Relaxed structures from a DFT study of Pb on Si's site at the 90° Shockley partial in Si (Fd-3m)

They can include metastable forms and reference structures, such as a clean host or a free molecule. Learned potentials proposed many of the starting structures, and made any amorphous part.

The defect in the dipole's cell (PbSi575, charge -2, net moment 1.9 μB), relaxed in r2SCAN:
576
Lattice="18.8433 -18.9121 -0.0004 21.0148 18.9121 -0.0003 0 0 15.3992" pbc="T T T"
Si 16.455 -12.989 0.045
Si 23.084 -12.99 0.043
Si 18.67 -12.202 0.038
Si 25.257 -12.157 0.036
Si 11.926 -9.85 0.032
Si 14.164 -9.05 -0.001
Si 9.705 -5.782 0.046
Si 30.716 5.798 0.045
Si 32.946 6.664 0.049
Si 21.789 9.856 -0.001
Si 28.494 9.867 0.031
Si 15.171 12.164 0.032
Si 21.755 12.216 0.039
Si 17.343 13.003 0.042
Si 23.969 13.006 0.048
Si 21.009 -16.149 0.099
Si 16.554 -15.349 0.087
Si 7.476 -6.648 0.05
Si 9.697 -3.368 0.067
Si 31.804 -2.923 0.105
Si 5.068 -2.744 0.106
Si 35.357 2.758 0.102
Si 8.651 2.898 0.128
Si 30.726 3.38 0.064
Si 4.342 3.57 0.099
Si 17.243 15.355 0.095
Si 23.871 15.364 0.09
Si 19.419 16.165 0.097
Si 37.946 -0.39 0.179
Si 2.486 0.406 0.186
Si 35.687 0.401 0.241
Si 4.741 -0.388 0.255
Si 31.409 -0.635 0.458
Si 9.095 0.619 0.53
Si 29.17 -0.69 1.26
Si 11.363 0.624 1.43
Si 15.743 -0.399 1.696
Si 22.369 -0.38 1.749
Si 24.619 0.413 1.692
Si 26.37 -5.915 1.846
Si 26.431 -3.573 1.804
Si 13.148 -3.474 1.824
Si 19.886 -3.543 1.828
Si 28.663 -2.922 1.76
Si 15.445 -2.743 1.821
Si 22.117 -2.734 1.819
Si 17.998 0.394 1.759
Si 18.291 2.741 1.819
Si 24.981 2.757 1.836
Si 11.782 2.907 1.785
Si 27.275 3.533 1.826
Si 13.997 3.591 1.805
Si 20.525 3.553 1.832
Si 14.06 5.929 1.844
Si 15.289 -9.841 1.928
Si 21.945 -9.842 1.918
Si 28.522 -9.797 1.867
Si 17.52 -9.057 1.917
Si 24.142 -9.033 1.907
Si 30.739 -6.789 1.864
Si 17.551 -6.695 1.875
Si 24.162 -6.688 1.868
Si 13.083 -5.853 1.879
Si 19.781 -5.902 1.867
Si 20.637 5.912 1.87
Si 27.331 5.902 1.869
Si 16.266 6.699 1.867
Si 22.867 6.708 1.88
Si 9.689 6.799 1.861
Si 16.286 9.044 1.907
Si 22.901 9.07 1.919
Si 11.907 9.806 1.868
Si 18.481 9.855 1.918
Si 25.131 9.859 1.931
Si 17.695 -16.14 2.02
Si 19.893 -15.348 2.015
Si 13.089 -13.017 1.98
Si 19.787 -12.992 1.969
Si 15.315 -12.211 1.964
Si 21.984 -12.196 1.961
Si 10.814 -9.017 1.958
Si 10.826 -6.616 1.959
Si 32.921 -5.99 1.965
Si 6.319 -5.88 1.981
Si 32.867 -3.662 2.034
Si 6.247 -3.508 2.019
Si 34.99 -2.755 2.03
Si 8.467 -2.645 2.029
Si 31.952 2.657 2.022
Si 5.441 2.772 2.035
Si 34.175 3.52 2.014
Si 7.57 3.663 2.039
Si 7.51 5.994 1.968
Si 29.599 6.643 1.957
Si 29.611 9.044 1.956
Si 18.442 12.21 1.961
Si 25.107 12.227 1.967
Si 20.64 13.007 1.969
Si 20.534 15.362 2.015
Si 22.732 16.157 2.022
Si 1.415 -0.395 2.102
Si 39.023 0.413 2.096
Si 34.619 -0.406 2.192
Si 5.808 0.425 2.204
Si 8.088 -0.307 2.389
Si 32.327 0.312 2.368
Si 12.378 -0.306 3.426
Pb 28.032 0.333 3.42
Si 25.523 -0.465 3.632
Si 14.668 0.401 3.596
Si 29.65 -3.732 3.74
Si 23.161 -3.561 3.75
Si 25.374 -2.792 3.73
Si 12.026 -2.647 3.742
Si 19.074 -0.399 3.691
Si 21.32 0.414 3.696
Si 15.005 2.744 3.721
Si 17.227 3.536 3.747
Si 10.778 3.756 3.735
Si 18.63 -9.848 3.847
Si 25.226 -9.82 3.838
Si 20.843 -9.057 3.838
Si 14.173 -9.038 3.85
Si 27.423 -9.043 3.793
Si 14.198 -6.662 3.809
Si 20.865 -6.703 3.798
Si 27.425 -6.721 3.777
Si 29.645 -6.04 3.775
Si 16.449 -5.899 3.796
Si 23.075 -5.908 3.789
Si 16.548 -3.54 3.752
Si 18.804 -2.75 3.751
Si 21.611 2.762 3.754
Si 28.443 2.898 3.777
Si 23.87 3.558 3.758
Si 17.331 5.893 3.787
Si 23.975 5.92 3.8
Si 10.784 6.061 3.774
Si 13.004 6.735 3.774
Si 19.545 6.701 3.799
Si 26.226 6.691 3.815
Si 13.006 9.056 3.794
Si 19.575 9.059 3.838
Si 15.204 9.83 3.837
Si 21.789 9.856 3.849
Si 21.009 -16.149 3.948
Si 16.553 -15.349 3.936
Si 16.454 -12.991 3.895
Si 23.085 -12.989 3.893
Si 18.668 -12.205 3.888
Si 25.257 -12.154 3.886
Si 11.938 -9.829 3.882
Si 7.476 -6.65 3.901
Si 9.705 -5.784 3.897
Si 9.697 -3.368 3.917
Si 30.774 3.451 3.921
Si 4.342 3.571 3.949
Si 30.742 5.844 3.898
Si 32.966 6.693 3.901
Si 26.255 9.069 3.852
Si 28.496 9.865 3.883
Si 15.171 12.163 3.886
Si 21.755 12.216 3.889
Si 17.342 13.004 3.892
Si 23.969 13.006 3.898
Si 17.242 15.357 3.947
Si 23.871 15.364 3.94
Si 19.419 16.164 3.947
Si 31.786 -2.891 3.97
Si 5.068 -2.744 3.956
Si 37.955 -0.389 4.025
Si 2.485 0.406 4.035
Si 35.357 2.759 3.95
Si 8.65 2.898 3.977
Si 4.74 -0.388 4.104
Si 35.703 0.406 4.085
Si 31.363 -0.617 4.384
Si 9.094 0.62 4.38
Si 11.362 0.624 5.28
Si 29.184 -0.683 5.492
Si 15.742 -0.4 5.545
Si 22.367 -0.379 5.634
Si 18 0.394 5.61
Si 24.608 0.416 5.595
Si 11.781 2.906 5.635
Si 28.522 -9.796 5.716
Si 30.737 -6.785 5.713
Si 17.552 -6.693 5.727
Si 24.158 -6.693 5.72
Si 13.082 -5.854 5.73
Si 19.783 -5.901 5.719
Si 26.365 -5.922 5.7
Si 26.424 -3.583 5.667
Si 13.147 -3.475 5.676
Si 19.888 -3.542 5.682
Si 28.652 -2.933 5.668
Si 15.443 -2.744 5.671
Si 22.12 -2.734 5.675
Si 18.293 2.741 5.668
Si 24.972 2.759 5.676
Si 27.265 3.541 5.712
Si 13.997 3.59 5.654
Si 20.525 3.553 5.683
Si 14.059 5.929 5.693
Si 20.638 5.911 5.72
Si 16.266 6.699 5.716
Si 22.869 6.708 5.73
Si 9.689 6.799 5.71
Si 11.907 9.81 5.715
Si 13.095 -13.012 5.831
Si 19.786 -12.993 5.819
Si 15.32 -12.207 5.816
Si 21.983 -12.198 5.812
Si 15.292 -9.837 5.779
Si 21.943 -9.844 5.768
Si 17.522 -9.055 5.768
Si 10.814 -9.018 5.81
Si 24.14 -9.037 5.759
Si 10.826 -6.617 5.811
Si 32.919 -5.982 5.815
Si 6.32 -5.88 5.832
Si 27.33 5.907 5.755
Si 7.51 5.994 5.817
Si 29.597 6.644 5.814
Si 16.286 9.043 5.757
Si 29.61 9.044 5.812
Si 22.902 9.07 5.769
Si 18.481 9.854 5.767
Si 25.131 9.859 5.782
Si 18.442 12.209 5.811
Si 25.108 12.228 5.817
Si 20.64 13.007 5.819
Si 17.694 -16.14 5.869
Si 19.892 -15.349 5.865
Si 32.859 -3.651 5.885
Si 6.247 -3.508 5.869
Si 34.987 -2.751 5.88
Si 8.468 -2.644 5.878
Si 39.023 0.412 5.948
Si 31.97 2.67 5.879
Si 5.441 2.772 5.885
Si 34.187 3.528 5.867
Si 7.57 3.663 5.889
Si 20.535 15.363 5.864
Si 22.732 16.157 5.872
Si 1.415 -0.395 5.954
Si 34.651 -0.397 6.038
Si 5.807 0.424 6.053
Si 8.086 -0.307 6.238
Si 32.381 0.333 6.221
Si 12.379 -0.306 7.274
Si 28.03 0.315 7.333
Si 14.67 0.402 7.446
Si 19.061 -0.403 7.549
Si 25.736 -0.387 7.466
Si 27.42 -9.051 7.644
Si 20.878 -6.688 7.649
Si 27.42 -6.732 7.629
Si 29.646 -6.077 7.641
Si 16.444 -5.906 7.647
Si 23.092 -5.882 7.64
Si 29.65 -3.78 7.61
Si 16.543 -3.544 7.603
Si 23.192 -3.525 7.602
Si 18.799 -2.753 7.604
Si 25.414 -2.733 7.582
Si 12.025 -2.647 7.592
Si 21.302 0.414 7.559
Si 15.006 2.744 7.571
Si 28.394 2.661 7.603
Si 21.612 2.763 7.604
Si 17.228 3.536 7.596
Si 23.871 3.556 7.609
Si 10.778 3.756 7.584
Si 17.333 5.891 7.635
Si 10.784 6.061 7.623
Si 13.004 6.736 7.622
Si 19.545 6.7 7.648
Si 13.005 9.057 7.641
Si 16.457 -12.988 7.746
Si 23.083 -12.991 7.743
Si 18.672 -12.201 7.738
Si 25.256 -12.158 7.737
Si 11.926 -9.85 7.733
Si 18.636 -9.841 7.698
Si 25.223 -9.825 7.689
Si 14.164 -9.05 7.7
Si 20.85 -9.047 7.689
Si 14.193 -6.671 7.659
Si 9.706 -5.782 7.747
Si 30.717 5.799 7.746
Si 23.973 5.919 7.653
Si 26.219 6.708 7.678
Si 32.947 6.664 7.75
Si 19.576 9.059 7.687
Si 26.253 9.08 7.71
Si 15.203 9.832 7.686
Si 21.79 9.856 7.699
Si 28.494 9.868 7.736
Si 15.17 12.166 7.734
Si 21.756 12.215 7.738
Si 17.342 13.003 7.741
Si 23.97 13.006 7.748
Si 21.008 -16.149 7.798
Si 16.558 -15.347 7.788
Si 7.476 -6.648 7.752
Si 9.697 -3.367 7.768
Si 31.768 -2.885 7.814
Si 5.069 -2.744 7.806
Si 35.363 2.761 7.804
Si 8.65 2.898 7.827
Si 30.728 3.381 7.765
Si 4.341 3.569 7.799
Si 17.242 15.356 7.793
Si 23.872 15.365 7.789
Si 19.419 16.164 7.797
Si 37.959 -0.389 7.881
Si 2.486 0.406 7.886
Si 35.709 0.407 7.944
Si 4.742 -0.388 7.955
Si 31.314 -0.601 8.176
Si 9.094 0.619 8.228
Si 11.362 0.624 9.128
Si 29.063 -0.596 9.177
Si 15.74 -0.399 9.398
Si 24.657 0.41 9.411
Si 26.367 -5.917 9.548
Si 26.43 -3.576 9.513
Si 13.146 -3.476 9.525
Si 19.89 -3.542 9.531
Si 28.647 -2.888 9.493
Si 15.443 -2.744 9.522
Si 22.123 -2.731 9.523
Si 22.397 -0.383 9.467
Si 17.993 0.394 9.464
Si 18.291 2.741 9.519
Si 24.973 2.755 9.527
Si 11.781 2.907 9.483
Si 27.27 3.488 9.534
Si 13.997 3.589 9.503
Si 20.526 3.554 9.532
Si 14.06 5.927 9.541
Si 15.289 -9.842 9.629
Si 21.945 -9.841 9.619
Si 28.522 -9.799 9.566
Si 17.52 -9.057 9.618
Si 24.141 -9.033 9.608
Si 30.743 -6.803 9.571
Si 17.553 -6.694 9.576
Si 24.161 -6.688 9.569
Si 13.081 -5.855 9.579
Si 19.783 -5.901 9.569
Si 20.636 5.912 9.57
Si 27.337 5.87 9.586
Si 16.266 6.698 9.564
Si 22.866 6.706 9.581
Si 9.689 6.796 9.561
Si 16.287 9.041 9.603
Si 22.901 9.07 9.62
Si 11.91 9.796 9.571
Si 18.481 9.854 9.616
Si 25.129 9.864 9.637
Si 17.697 -16.14 9.721
Si 19.894 -15.347 9.716
Si 13.088 -13.021 9.68
Si 19.788 -12.992 9.669
Si 15.314 -12.212 9.665
Si 21.985 -12.196 9.662
Si 10.812 -9.024 9.659
Si 10.825 -6.62 9.66
Si 32.917 -5.98 9.663
Si 6.319 -5.879 9.682
Si 32.855 -3.646 9.726
Si 6.246 -3.508 9.719
Si 34.987 -2.757 9.726
Si 8.467 -2.644 9.729
Si 31.954 2.65 9.721
Si 5.44 2.771 9.735
Si 34.175 3.518 9.714
Si 7.57 3.662 9.739
Si 7.51 5.992 9.668
Si 29.596 6.632 9.66
Si 29.609 9.036 9.659
Si 18.444 12.209 9.658
Si 25.106 12.231 9.67
Si 20.641 13.006 9.668
Si 20.537 15.362 9.713
Si 22.733 16.158 9.721
Si 1.417 -0.394 9.805
Si 39.027 0.413 9.8
Si 34.624 -0.407 9.879
Si 5.809 0.424 9.904
Si 32.336 0.306 10.043
Si 8.088 -0.307 10.089
Si 12.375 -0.307 11.125
Si 28.018 0.316 11.133
Si 25.728 -0.388 11.318
Si 14.663 0.402 11.295
Si 29.647 -3.747 11.439
Si 25.415 -2.734 11.43
Si 12.024 -2.648 11.442
Si 19.076 -0.4 11.392
Si 21.325 0.414 11.397
Si 15.004 2.744 11.421
Si 17.226 3.537 11.446
Si 10.778 3.754 11.435
Si 18.635 -9.842 11.547
Si 25.225 -9.822 11.538
Si 14.163 -9.05 11.549
Si 20.849 -9.047 11.538
Si 27.423 -9.048 11.493
Si 14.193 -6.671 11.509
Si 20.878 -6.689 11.498
Si 27.423 -6.728 11.476
Si 29.643 -6.053 11.476
Si 16.445 -5.904 11.496
Si 23.092 -5.883 11.49
Si 16.546 -3.543 11.452
Si 23.193 -3.526 11.451
Si 18.803 -2.75 11.451
Si 28.39 2.658 11.452
Si 21.611 2.763 11.455
Si 23.871 3.553 11.458
Si 17.33 5.893 11.486
Si 23.974 5.916 11.501
Si 10.784 6.059 11.473
Si 13.007 6.727 11.473
Si 19.543 6.702 11.499
Si 26.225 6.684 11.514
Si 13.011 9.044 11.492
Si 19.574 9.06 11.537
Si 15.205 9.827 11.532
Si 21.788 9.856 11.549
Si 21.01 -16.149 11.649
Si 16.554 -15.348 11.637
Si 16.455 -12.989 11.595
Si 23.085 -12.989 11.593
Si 18.67 -12.202 11.588
Si 25.257 -12.156 11.586
Si 11.926 -9.851 11.582
Si 7.475 -6.652 11.601
Si 9.704 -5.785 11.596
Si 9.696 -3.37 11.617
Si 35.357 2.758 11.65
Si 30.723 3.374 11.612
Si 4.343 3.57 11.649
Si 30.714 5.792 11.596
Si 32.945 6.662 11.599
Si 26.255 9.064 11.552
Si 28.494 9.862 11.583
Si 15.175 12.16 11.576
Si 21.755 12.216 11.589
Si 17.345 13.001 11.589
Si 23.967 13.011 11.598
Si 17.246 15.354 11.639
Si 23.87 15.368 11.64
Si 19.421 16.164 11.644
Si 31.775 -2.885 11.665
Si 5.068 -2.743 11.656
Si 37.952 -0.39 11.725
Si 2.486 0.406 11.738
Si 8.65 2.898 11.677
Si 4.741 -0.388 11.805
Si 35.697 0.402 11.781
Si 31.319 -0.602 12.031
Si 9.094 0.62 12.08
Si 29.053 -0.605 12.968
Si 11.361 0.624 12.98
Si 15.737 -0.401 13.242
Si 28.649 -2.892 13.34
Si 22.398 -0.378 13.318
Si 17.993 0.395 13.304
Si 24.656 0.411 13.268
Si 11.781 2.906 13.335
Si 28.522 -9.799 13.415
Si 30.745 -6.803 13.402
Si 17.553 -6.693 13.426
Si 24.161 -6.689 13.418
Si 13.079 -5.857 13.429
Si 19.785 -5.898 13.418
Si 26.368 -5.919 13.397
Si 26.432 -3.579 13.36
Si 13.145 -3.478 13.374
Si 19.891 -3.54 13.38
Si 15.44 -2.745 13.369
Si 22.125 -2.729 13.371
Si 18.292 2.742 13.368
Si 24.97 2.755 13.381
Si 27.27 3.489 13.385
Si 13.997 3.589 13.355
Si 20.525 3.554 13.383
Si 14.06 5.926 13.395
Si 20.635 5.912 13.419
Si 27.335 5.87 13.434
Si 16.265 6.699 13.416
Si 22.867 6.706 13.43
Si 9.69 6.797 13.41
Si 11.91 9.796 13.41
Si 13.089 -13.019 13.529
Si 19.786 -12.993 13.518
Si 15.315 -12.21 13.515
Si 21.984 -12.196 13.511
Si 15.29 -9.84 13.478
Si 21.945 -9.842 13.468
Si 17.521 -9.055 13.467
Si 10.811 -9.025 13.508
Si 24.141 -9.034 13.457
Si 10.824 -6.621 13.509
Si 32.924 -5.995 13.504
Si 6.319 -5.879 13.53
Si 7.51 5.993 13.517
Si 29.593 6.63 13.508
Si 16.286 9.043 13.455
Si 29.607 9.035 13.508
Si 22.901 9.069 13.469
Si 18.481 9.854 13.467
Si 25.129 9.863 13.476
Si 18.442 12.209 13.51
Si 25.106 12.231 13.514
Si 20.64 13.007 13.519
Si 17.694 -16.141 13.569
Si 19.892 -15.348 13.565
Si 32.871 -3.666 13.564
Si 6.247 -3.508 13.568
Si 34.995 -2.761 13.573
Si 8.467 -2.644 13.578
Si 39.017 0.412 13.649
Si 31.958 2.657 13.571
Si 5.441 2.771 13.585
Si 34.178 3.522 13.563
Si 7.571 3.662 13.589
Si 20.534 15.363 13.563
Si 22.731 16.158 13.572
Si 1.412 -0.395 13.655
Si 34.636 -0.41 13.726
Si 5.809 0.424 13.754
Si 8.087 -0.307 13.939
Si 32.36 0.315 13.879
Si 28.034 0.32 14.943
Si 12.378 -0.306 14.974
Si 14.669 0.402 15.146
Si 19.06 -0.403 15.235
Si 25.74 -0.389 15.167
Si 21.301 0.415 15.233
Si 27.422 -9.049 15.342
Si 20.879 -6.688 15.347
Si 27.425 -6.729 15.324
Si 29.653 -6.074 15.314
Si 16.443 -5.906 15.345
Si 23.093 -5.882 15.338
Si 29.668 -3.775 15.27
Si 16.542 -3.544 15.3
Si 23.192 -3.525 15.299
Si 18.798 -2.752 15.299
Si 25.415 -2.734 15.274
Si 12.025 -2.647 15.291
Si 15.005 2.744 15.272
Si 28.395 2.659 15.303
Si 21.612 2.764 15.304
Si 17.227 3.537 15.296
Si 23.873 3.554 15.314
Si 10.779 3.756 15.285
Si 17.332 5.893 15.336
Si 10.784 6.061 15.324
Si 13.004 6.736 15.324
Si 19.544 6.701 15.349
Si 13.006 9.056 15.343
Si 18.635 -9.842 15.396
Si 25.225 -9.823 15.386
Si 20.85 -9.047 15.387
Si 14.192 -6.671 15.358
Si 23.973 5.917 15.351
Si 26.219 6.706 15.352
Si 19.575 9.06 15.388
Si 26.253 9.079 15.395
Si 15.203 9.831 15.385
